## Ca3Al2Ge2 [Immm]
r2SCAN results
resistivity ρ_a at room temperature: 32 uOhm cm
b-axis resistivity at room temperature: 37 uOhm cm
ρ (I ∥ c) at room temperature: 370 uOhm cm

## ZnGa₂Te₂S₂ [No. 1], free holes
r2SCAN+SOC results
S at carrier concentration 1e+18 cm⁻³ and T = 900 K: 692 μV/K
S at carrier concentration 1e+19 cm⁻³ and T = 900 K: 494 μV/K
S at carrier concentration 1e+20 cm⁻³ and T = 900 K: 300 μV/K
S at carrier concentration 1e+21 cm⁻³ and T = 900 K: 134 μV/K